{"formula": "Y6ScGaN8", "sg": "No. 10", "case": "+3% equibiaxial strain in (001), other strain components zero", "xc": "r2SCAN meta-GGA", "computed band gap [eV]": 0.8}
{"formula": "CrMn3Ni2", "sg": "No. 38", "case": "+1.6% isotropic strain within the (001) plane", "xc": "PET-OMAD-S (machine-learned potential)", "volume [Å³/atom]": 11}
{"formula": "Ca3NbAu4", "sg": "No. 123", "xc": "DFT (PBEsol)", "volume [Å³/atom]": 21}
{"formula": "AgGaOS", "sg": "No. 14", "xc": "DFT-LDA", "hole mass (harmonic mean over directions) [m_e]": 0.972}
{"formula": "Hf2CoIn", "sg": "No. 123", "case": "ferromagnetic", "xc": "HSE06 hybrid DFT", "net moment [μB/atom]": 0.3}
{"formula": "NbS", "sg": "No. 187", "case": "+2.25% equibiaxial strain in (0001), other strain components zero", "xc": "WC", "density of states within about 0.2 eV of the Fermi level [states/eV per atom]": 0.679, "mean Fermi velocity [10⁵ m/s]": 5.231}
{"formula": "Sc3Cu2Ag3", "sg": "P-62m", "xc": "DFT-LDA", "density of states within about 0.2 eV of the Fermi level [states/eV per atom]": 0.600}
{"formula": "In2S", "sg": "P63/mmc", "xc": "SCAN", "remark": "doubtful", "density of states within about 0.2 eV of the Fermi level [states/eV per atom]": 0.341}
{"formula": "AlCl2Br", "sg": "No. 12", "xc": "DFT-LDA", "remark": "doubtful: it relaxed to a cell whose proportions differ from the given one's by over 8%", "computed smallest direct gap [eV]": 4.212}
{"formula": "Rb2InBiBr6", "sg": "No. 225", "case": "keeping the Rb2InBiI6 lattice", "xc": "r2SCAN meta-GGA", "computed smallest direct gap [eV]": 2.031}
{"formula": "Co5Mo3", "sg": "No. 123", "xc": "r²SCAN+rVV10", "remark": "doubtful: it includes the strain energy of another functional's geometry", "energy of formation [eV/atom]": 0.2}
{"formula": "Rb2GeClBr5", "sg": "No. 107", "case": "+0.8% isotropic strain within the (001) plane", "xc": "DSH", "computed smallest direct gap [eV]": 3.628}
{"formula": "L12 Ni3Ge", "sg": "No. 221", "xc": "SOGGA11", "remark": "doubtful: it includes the strain energy of another functional's geometry", "energy of formation [eV/atom]": -0.2, "experimental value": "formation enthalpy = -117 kJ/mol"}
{"formula": "thoreaulite (Ta2SnO6)", "case": "-4.5% isotropic strain within the (010) plane", "xc": "HSE06 hybrid DFT", "longest distance from O to its first shell of neighbours [Å]": 2.123, "strain normal to the (010) plane [%]": 3.785}
{"formula": "C18H10O4", "sg": "No. 2", "xc": "DFT (PBEsol)", "remark": "doubtful", "hole mass (harmonic mean over directions) [m_e]": 0.947}
{"formula": "β-InSe", "case": "under uniaxial strain of +1% in the [0001] direction", "xc": "rVV10", "lowest optical phonon at the zone centre (negative if imaginary) [cm⁻¹]": 15.10}
{"formula": "CoNi3Sn2", "sg": "P-3m1", "case": "-3.6% biaxial strain in the (0001) plane, other dimensions held", "xc": "BEEF-vdW", "computed band gap [eV]": 0.0}
{"formula": "C6H8B2Te4", "sg": "No. 2", "case": "pressurized to 0.5 GPa", "xc": "HSE06+D3", "longest distance from Te to its first shell of neighbours [Å]": 1.667, "change in volume [%]": -7.416}
{"formula": "Zr3S2Se4", "sg": "No. 156", "xc": "r²SCAN+D3(BJ)", "mean electron mass [m_e]": 0.56}
{"formula": "Pt7Ni4", "sg": "P-1", "xc": "MEAM (force field)", "shear modulus (Hill average) [GPa]": 68.85, "Young's modulus (Hill average) [GPa]": 189.1, "Poisson's ratio (Hill average)": 0.373, "longitudinal speed of sound in a polycrystal [km/s]": 4.384, "transverse speed of sound in a polycrystal [km/s]": 1.973, "elastic Debye temperature [K]": 277.1}
{"formula": "rhombohedral perovskite LaAlO3", "xc": "TASK", "remark": "doubtful", "hole mass (harmonic mean over directions) [m_e]": 1.616}
{"formula": "Au7Co", "sg": "No. 225", "xc": "WC", "remark": "not the ground state", "density of states within about 0.2 eV of the Fermi level [states/eV per atom]": 0.858, "spin polarisation near the Fermi level [%]": -60.98, "largest spin moment on one atom [μB]": 1.959}
{"formula": "Rb3K2CuAsP", "sg": "No. 166", "case": "R-3m atomic arrangement with 100% mixed pairs", "xc": "r2SCAN meta-GGA", "remark": "doubtful", "hole mass (harmonic mean over directions) [m_e]": 1.495}
{"formula": "ScPt5Ga2", "sg": "No. 139", "xc": "SCAN+rVV10", "density of states within about 0.2 eV of the Fermi level [states/eV per atom]": 0.228}